Computed values

| compound | symmetry | system | functional | remark | surface energy [J m⁻²] |
|---|---|---|---|---|---|
| MgIrZn2 | I4/mmm, no. 139 | (1 0 0) face, 5.7 Å slab | HISS+SOC | doubtful: it includes the strain energy of another functional's geometry | 1.63 |
| CoMoAs2 | P6_3/mmc, no. 194 | (10-10) face, 14.8 Å slab | r2SCAN | - | 1.68 |
| V2Sn | I4/mmm, no. 139 | (1 1 0) face, 11.4 Å slab | LDA | doubtful: it includes the strain energy of another functional's geometry | 1.76 |
| GeSiO4 | Cmmm, no. 65 | (0 1 0) face, 15.3 Å slab | PBEsol | - | 1.17 |
| Pt2NiCu9 | P-3m1, no. 164 | (0001) face, 6.3 Å slab | LDA | doubtful: it includes the strain energy of another functional's geometry | 2.12 |
| Zr2N | I4_1/amd, no. 141 | (0 0 1) face, 4.8 Å slab | HSE06 | doubtful: it includes the strain energy of another functional's geometry | 1.75 |
| CaNbRh2 | P4/mmm | (110) surface, 4.4 Å film | HSE06 | doubtful: it includes the strain energy of another functional's geometry | 1.33 |
| Na3LiWO5 | P-1, no. 2 | (0 1 0) face, 11.4 Å slab | N12-SX | doubtful: it includes the strain energy of another functional's geometry | 0.83 |
| Sr2Ag | I4/mcm | (101) surface, 7.9 Å film | r2SCAN | - | 0.45 |
| NaSnF2Br | P21/m | (010) surface, 8.1 Å film | PBEsol | - | 0.20 |
| Mg3BN3 | P4/mmm, no. 123 | (1 1 0) face, 10.9 Å slab | HSE12s | doubtful: it includes the strain energy of another functional's geometry | 0.79 |
| MgY2F8 | C2/m, no. 12 | (0 0 1) face, 4.3 Å slab | LDA | doubtful: it includes the strain energy of another functional's geometry | 0.46 |